crystal & symmetry & theory & theoretical least direct gap [eV] \\
\hline
MoSeS & Cm & r²SCAN+rVV10 & 1.58 \\
WPoOCl₆ & C2 & hybrid DFT (HSE06) & 0.62 \\